formula, space group, system, theory, calculated band gap [eV], experiment
β-Mg₂SiO₄, -, -, HSE06 hybrid DFT, 6.65, "Mg2SiO4 (forsterite, olivine, Pnma): band gap = 8.8 eV (approximate)"
AgCdInSe₃, "Cm, No. 8", -, HSE06 hybrid DFT, 0.75, -
Ca₃MgF₈, "Immm, No. 71", constrained to the MgCd₃F₈ lattice, HSE06 hybrid DFT, 9.07, -
LiBaIrH₆, "F4̄3m, No. 216", -, DFT (PBEsol), 3.09, -